{"formula": "ordered Hf0.5Zr0.5O2", "sg": "No. 7", "case": "W–vacancy complex (W(Hf)–Va(O)), polar orthorhombic phase, Hf and Zr in alternate (001) planes, charge +3, spin 1/2, on the O site with 2 Hf and 2 Zr at a mean 2.19 Å, about C1 symmetry, nucleus: Zr with 7 O at 2.03 to 2.32 Å, 3.4 Å from the atom with the most spin", "xc": "r2SCAN on HSE06 geometries", "remark": "not checked against measurements; the sign means little, as η is near 1", "⁹¹Zr quadrupole coupling constant CQ [MHz]": 28.0}
{"formula": "gas-phase oxidative addition IrCp + CH3CH2I → Ir(C2H5)CpI", "xc": "PBE0-D3(BJ)//ωB97X-D3(BJ)", "remark": "the same calculation in ωB97M-V missed its lab check on transition metals' reaction enthalpies; strong spin-orbit coupling is left out", "enthalpy change from reactants to products at 298 K [kJ mol⁻¹]": -389.2}
{"formula": "non-crystalline InGaZnO4 formed by cooling at 270 kelvin per picosecond", "case": "O atom (bonded to 3 In and 1 Ga; 3.01 Å from the defect) at an O vacancy with one H 3.6 Å away (charge -1; as H on metal; the missing O was bonded to 2 In and 1 Ga; the metals nearest to the vacant site are Zn at 1.5 Å, In at 1.9 Å, Zn at 2.1 Å, Zn at 2.6 Å and Ga at 3.0 Å)", "xc": "HSE06 on r2SCAN geometries", "remark": "such values missed their lab check; a learned potential made the glass; metals trap two of the electrons, and in HSE06 such forms are almost never as stable as charge +1; includes a lasting rearrangement of the glass", "NQCC C_Q for ¹⁷O [MHz]": 2.15}
{"formula": "1T-ZrS2 (monolayer, free-standing), defect: In adatom", "xc": "dielectric-dependent range-separated hybrid r2SCAN", "remark": "depends on the cell's size; such values missed their lab check", "(0/-1) level relative to the valence band maximum [eV]": 2.54, "(0/-1) level's depth below the conduction band minimum [eV]": 0.31, "ε(0/-1) − E_vac [eV]": -4.96}
{"formula": "Sc(N(CH3)2)3 adsorbed on Al/Sc-terminated Al3Sc(111) precovered with 10.3 H per nm²", "case": "2.03 nm² cell", "xc": "rev-vdW-DF2", "remark": "the surface itself rearranges", "Bader charge on the adsorbate (net) [e]": -0.16, "Δφ on adsorption [eV]": -0.37, "largest harmonic frequency of the adsorbed species [cm-1]": 3002}
{"formula": "gaseous PtClF(CO)2", "xc": "ωB97X-D3(BJ)", "electric dipole magnitude [D]": 5.88}
{"formula": "pristine (100) face of MgO", "case": "ordered monolayer of the sulfonic acid C18H38O3S (R-SO3H → RSO3* + H*, R = octadecyl, H* on a surface anion)", "xc": "rev-vdW-DF2", "remark": "not checked against measurements; a small difference, which magnifies errors", "ΔE per added molecule (3.25 → 3.79 molecules/nm², ΔE < 0 favorable) [eV]": -1.5, "ΔE per added molecule (3.79 → 4.55 molecules/nm², ΔE < 0 favorable) [eV]": -4.9}
{"formula": "hydroxylated m-HfO2(-111) with 2.3 terminal and 2.3 bridging OH groups per nm²", "case": "band of the antisymmetric Hf-O stretch of O bonded to three Hf (mixed with the antisymmetric Hf-O stretch of O bonded to two Hf; skeletal bend at Hf bonded to seven O; one mode per cell) at the reacting site after the step O-H* + O-Hf(OH)3* → (O)2Hf(OH)2* + H2O (earlier: HfCl4 binds at O-H and loses Cl as HCl, then H2O replaces the grafted group's Cl with OH, releasing HCl (three times)), 1.3 nm² cell", "xc": "rev-vdW-DF2", "remark": "not checked against measurements; the product may have lower forms", "IR intensity per cell with the field normal to the surface [km/mol]": 160}
{"formula": "substrate-free (10-10) slab of 4 cation planes cut from hexagonal La2O3 (space group P-3m1)", "case": "indexed on a 3.9 × 3.9 × 6.1 Å cell, 2×1 cell, with 5 H2O taken up on each face per 48 Å² cell", "xc": "PBEsol on r2SCAN+rVV10 geometries", "remark": "not checked against measurements", "energy relative to bulk hexagonal (P-3m1) phase and free H2O at 0 K [meV per cation]": -360.5}
{"formula": "bare, unpassivated (100) TiN", "case": "N atom (in C2H6N; bonded to 2 C, and to Ti of the surface) of the adsorbed product of the step Hf(NMe2)3* → Hf(NMe2)2* + NMe2* (earlier: Hf(NMe2)4 dissociates at its bond to NMe2), coverage 0.86 per nm²", "xc": "r2SCAN ΔSCF on r2SCAN+rVV10 geometries", "remark": "not checked against measurements; the program warned about the relaxation's electronic state; the product may have lower forms", "BE(N 1s) + Φ(adsorbate-free surface) − BE(N 1s, N bonded to 2 C and Hf in Hf(NMe2)4 gas) [eV]": -2.43, "initial-state term of the nitrogen 1s core-level shift (CLS) after adding the adsorbate-free surface's work function, taking nitrogen bonded to 2 C and Hf in an isolated Hf[N(CH₃)₂]₄ molecule as zero [eV]": -0.23, "final-state (screening) part of the N 1s shift (relative to N bonded to 2 C and Hf in gaseous Hf(NMe2)4, after adding the adsorbate-free surface's work function) [eV]": -2.20}
{"formula": "an extra Br atom in amorphous WSi2", "case": "mean over cells", "xc": "r²SCAN", "remark": "not checked against measurements; a site's energy may be too low, if the glass itself settled; a most stable site has a host atom moved to another place, and a lower one may have been missed; leaves out a cell with no converged saddle; a learned potential made the glass", "ZPE contribution to the diffusion activation energy [eV]": -0.01}
{"formula": "interstitial O atom in the vicinity of the a-HfO2/a-InGa3Zn2O8 interface", "case": "1.1 Å into the amorphous InGa3Zn2O8 from interface 1, bonded to 1 Hf + 1 O at charge +2, bonded to 1 Ga + 1 Hf + 1 In at charge -2", "xc": "HSE", "remark": "one site in one model; includes a wider rearrangement of the stack; not converged with the cell's size; this method missed its lab check", "trap energy ET − EV for the 0/-2 transition, with respect to the a-InGa3Zn2O8 valence band [eV]": 1.73, "CTL (0/-2) depth below the a-InGa3Zn2O8 CBM [eV]": 1.13, "trap energy ET − EV for the 0/-2 transition, with respect to the a-HfO2 valence band [eV]": 1.20, "CTL (0/-2) depth below the a-HfO2 CBM [eV]": 4.35}
{"formula": "isolated system of one neutral hafnium atom and one neutral thallium atom", "case": "lowest electronic state found, relative to the separate atoms", "xc": "scalar-relativistic MP2", "remark": "not checked against measurements; lacks spin-orbit coupling, which matters here", "interatomic potential at 2.2 Å [eV]": 0.904, "interatomic potential at 2.4 Å [eV]": -0.288, "interatomic potential at 2.6 Å [eV]": -1.080}
{"formula": "amorphous multicomponent oxide with In, Ga and Zn cations in a mole ratio of 2:3:1", "case": "Ga atom (bonded to 4 O; 3.75 Å from the defect) at interstitial H (charge -1; as H on metal; nearest metals In at 1.7 Å, In at 3.0 Å, Ga at 3.1 Å, Ga at 3.3 Å and Ga at 3.6 Å)", "xc": "r²SCAN", "remark": "such values missed their lab check; a learned potential made the glass; usually not the lowest form at this charge", "⁷¹Ga NMR quadrupolar coupling parameter C_Q [MHz]": 22.0, "EFG tensor asymmetry": 0.68}
{"formula": "Si0.5Ge0.5(100)-(2 × 1) with singly H-capped dimer atoms and 1.6 × 10¹⁴ cm⁻² of added O", "case": "recoil ejection of SiHO from the surface, kick along the outward normal to the group SiHO as a whole with ligands that it shared with its neighbours, which has 2 Si-Ge and 1 O-Si bonds to the surface and whose Si lies 1.36 Å below the highest atom, 1.22 nm² cell at 0 K", "xc": "RPBE on r2SCAN geometries", "remark": "not checked against measurements", "single-point removal energy of neutral SiHO with no geometry optimization [eV]": 6.24}
{"formula": "gaseous NbPhCl4⁻", "case": "doublet, anion of: tetrachloro(phenyl)niobium", "xc": "ωB97X-D3(BJ)", "largest ∠Cl–Nb–Cl [°]": 179}
{"formula": "surface reaction of adsorbed SiH4 with adsorbed Cl, giving adsorbed SiH3 and HCl, on Si-terminated tetragonal MoSi2(112) carrying 4.8 pre-adsorbed Cl per nm²", "case": "1.24 nm² cell", "xc": "r2SCAN+rVV10//rev-vdW-DF2", "remark": "the same calculation in rev-vdW-DF2 missed its lab check on clean surfaces' barriers; the surface itself rearranges; the layer rearranges into a higher form than its reference, and a lower one may exist", "activation barrier from reactants adsorbed at infinite separation [eV]": 1.50, "reverse activation barrier from the separately adsorbed products [eV]": 0.87, "transition-state destabilization relative to the clean surface, both energies referenced to the gas (positive = less stable) [eV]": 0.58}
{"formula": "α-SiO2 (quartz) (10-10) with 7.6 vicinal Si–OH per nm²", "case": "etch step (*O)2SiF2 + HCl(g) → (*O)SiClF2 + *OH (HCl breaking the Si-O back bond; once the site has reacted with 1 HF), 1.31 nm² cell", "xc": "HSE06-D3(BJ)//r2SCAN+rVV10 with a CCSD(T) cluster correction", "remark": "not checked against measurements", "energy change on adsorption of the intact reactant (negative if bound) [eV]": -0.36, "reaction energy from separated reactants to product [eV]": 0.45}
{"formula": "excess nitrogen atom in a-W36Si14N50", "case": "in one cell, at the highest saddle of the easiest endless path, with nearby atoms W 1.86, W 1.99, W 2.10, W 2.23 Å away, without zero-point energy", "xc": "RPBE on rescaled r2SCAN geometries", "remark": "not checked against measurements; one hop may have a higher saddle; exchange with the host's own atoms wasn't searched, and may be easier; for H in metallic glasses such barriers are mostly above the measured ones; a learned potential made the glass", "permeation activation energy (per atom, referenced to gas-phase N2) [eV]": 1.76, "diffusion activation energy ED [eV]": 2.62}
{"formula": "platinum silicide", "sg": "No. 62", "case": "MnP-type structure, axes b < a < c, in shear on (010) along [001], other stresses relaxed", "xc": "GGA-PBEsol", "remark": "the same calculation in r2SCAN missed its lab check; in r2SCAN the structure is unstable, or nearly so, even before it's strained; earlier instabilities weren't tested", "theoretical strength in shear τth (first local maximum of the Cauchy stress) [GPa]": 10.6}
{"formula": "Ir(111), with a quarter layer of O in fcc hollows (2×2)", "case": "C atom (in C4H11NSi; bonded to 2 H, N and C; one of 2 alike) of reacted SiH3(NEt2) (split into C4H11NSi (on Ir and O), OH (with O from the slab, with no bond to the surface) and H (on Ir)), coverage 0.98 per nm²", "xc": "r2SCAN ΔSCF on r2SCAN+rVV10 geometries", "remark": "not checked against measurements; other products may be lower", "core-level C 1s binding-energy shift (relative to C bonded to 2 H, N and C in gaseous SiH3(NEt2), after adding the adsorbate-free surface's work function) [eV]": -0.75, "initial-state part of the C 1s shift (relative to C bonded to 2 H, N and C in gaseous SiH3(NEt2), after adding the adsorbate-free surface's work function) [eV]": 1.30, "final-state (screening) part of the C 1s shift (relative to C bonded to 2 H, N and C in gaseous SiH3(NEt2), after adding the adsorbate-free surface's work function) [eV]": -2.05}
{"formula": "clean InN(10-10)", "case": "reaction Ga(C2H5)3(g) → Ga(C2H5)2* + C2H5* (dissociative adsorption; Ga(C2H5)2 goes to the N atom and C2H5 to the In atom) at two top atoms that face each other across a trough (bare In and bare N), 1.61 nm² cell", "xc": "RPBE//r2SCAN+rVV10", "remark": "r2SCAN+rVV10 missed its lab check on barriers", "Ea from the adsorbed state [eV]": 0.05, "relative energy of the transition state (zero = separated reactants) [eV]": -0.33, "energy barrier of the reverse step [eV]": 0.43}
{"formula": "rearranged form of amorphous Al2O3 with F, then modified (O replaced by 2 F: 5.4 per nm²)", "case": "recoil ejection of AlF from the surface, kick along the outward normal to the group AlF as a whole with ligands that it shared with its neighbours, which has 1 Al-O, 3 Al-F and 1 F-Al bonds to the surface and whose Al lies 2.14 Å below the highest atom, 1.11 nm² cell at 0 K, one trajectory after a recoil of 13.33 eV, the departing fragment being the kicked atoms with any ligands that hung on them, less any that have broken away", "xc": "r2SCAN molecular dynamics", "remark": "a learned potential made the glass", "Δz of the departing fragment at 7.3 fs [Å]": 0.53, "Δz of the departing fragment at 14.97 fs [Å]": 1.02, "Δz of the departing fragment at 24.33 fs [Å]": 1.54, "Δz of the departing fragment at 35.51 fs [Å]": 2.04, "Δz of the departing fragment at 50.03 fs [Å]": 2.51, "Δz of the departing fragment at 70.38 fs [Å]": 3.03}
{"formula": "near-interface oxygen vacancy in a-Al2O3/a-SiO2", "case": "0.5 Å into the amorphous SiO2 from interface 1, total charge +2, reaction: H in the O vacancy + H on a nearby anion → the vacancy + H2", "xc": "HISS", "remark": "one path at one site in one model; an end point may not be fully relaxed; the products have a lower arrangement; not checked against measurements", "ETS − EFS [eV]": 0.30, "energy change of the reaction (products minus reactants) [eV]": 1.26}
{"formula": "gallium antimonide", "sg": "No. 216", "case": "interstitial hydrogen at the 90° Shockley partial with an antimony core, Burgers vector 1/6⟨112⟩, line along ⟨110⟩, glide plane (111), core structure: glide set, with the double-period reconstruction, one defect per 17.3 Å of line", "xc": "HSE06 on r2SCAN geometries", "remark": "not checked against measurements; an electronic state is unsure", "thermodynamically stable defect charge state at the core, midgap Fermi level [e]": -1, "stable q (bulk site, EF − EV = Eg/2) [e]": 1, "(+1/-1) transition level above the bulk valence band maximum for the defect in bulk material [eV]": 0.49}
{"formula": "amorphous In-Zn oxide (In:Zn = 5:1)", "case": "O atom (neighbours In at 2.16 Å (which has 5 O), In at 2.21 Å (6 O), In at 2.27 Å (6 O), In at 2.29 Å (6 O)), defect-free, quenched sample 4", "xc": "r²SCAN", "remark": "not checked against measurements; a learned potential made the glass", "O 1s binding energy shift in the initial-state approximation, relative to the O mean in the pristine film [eV]": 0.10}
{"formula": "near-interface oxygen vacancy in a-ZrO2/a-Al2O3", "case": "0.9 Å into the amorphous Al2O3 from interface 1, total charge +2, reaction: H in the O vacancy + H on a nearby anion → the vacancy + H2", "xc": "r²SCAN", "remark": "one path at one site in one model; the products have a lower arrangement; only H's modes are counted; not checked against measurements", "ZPE(TS) − ZPE(initial state), H isotope [eV]": -0.152, "ZPE(TS) − ZPE(initial state), D isotope [eV]": -0.108, "zero-point correction to the reverse barrier with hydrogen [eV]": -0.023, "ΔZPE‡_rev (D) [eV]": -0.016, "ΔE_ZPE (reaction, H) [eV]": -0.129, "ZPE correction to the reaction energy (D) [eV]": -0.091}
{"formula": "initially clean Rh(100) after adsorption of 7.0 N atoms per nm²", "case": "reaction 1/2 N2(g) → N(surface), 1.15 nm² cell", "xc": "rev-vdW-DF2//r2SCAN+rVV10", "remark": "r2SCAN+rVV10 missed its lab check; r2SCAN+rVV10's magnetism here may be an artefact", "coverage-averaged reaction energy, 0 → this coverage [eV]": -0.54, "mean energy change of the reaction on going from 3.5 nm⁻² to this coverage [eV]": -0.50}
{"formula": "single Mg adatom on the W(110) surface", "xc": "transition-state theory on RPBE with r2SCAN+rVV10's prefactor", "remark": "the same calculation in r2SCAN+rVV10 missed its lab check on barriers", "hopping rate per path in the easiest direction at 25 °C [s⁻¹]": 5.6e+08, "hopping rate per path in the easiest direction at 100 °C [s⁻¹]": 3.2e+09, "hopping rate per path in the easiest direction at 250 °C [s⁻¹]": 2.3e+10, "hopping rate per path in the easiest direction at 400 °C [s⁻¹]": 6.9e+10}
{"formula": "(001)Si/SiO2 structure", "case": "Si atom (bonded to 3 O at 1.60 to 1.62 Å and 1 Sb at 2.63 Å; bonded to the added Sb; 0.1 Å into the Si from the interface) at a Si dangling bond (backed by three Si, a model of the Pb1 centre) with Sb in place of the Si (charge 0; 0.3 Å into the Si from the interface) in a stack", "xc": "HSE", "remark": "one small model of the interface", "ground-state intrinsic atomic orbital (IAO) charge on the silicon atom [e]": 1.43}
{"formula": "wurtzite Zn0.67Mg0.33O with Be on 4.17% of the cation sites", "case": "stress-free, one quasi-random Zn30Mg16Be2O48 cell, uniform polarization reversal through the layered hexagonal structure", "xc": "r²SCAN", "remark": "the same calculation in r2SCAN+rVV10 missed its lab check; real films switch at far lower fields", "forward intrinsic coercive field (maximum-slope estimate from the switching path) [MV/cm]": 14.5, "homogeneous-switching coercive field from the path's steepest slope, backward [MV/cm]": 14.0}
{"formula": "Al in place of Si at the coincidence-lattice heterointerface of C54 TiSi2(001) and Ta-terminated WC-type TaN(0001)", "case": "substituting for Si 1.2 Å from the interface plane, one solute atom per 1.38 nm², matched at 7:19 surface cells, rotated by 4.2°, TaN strained by -1.2% and -1.8%, with a the shortest axis and c the longest", "xc": "r²SCAN", "remark": "not checked against measurements; an idealized interface, with no sites tried inside the TaN; the host has moments that may be an artifact", "E_seg vs. substitutional solute in bulk TiSi2 (E_seg < 0: segregation favored) [eV]": -0.25}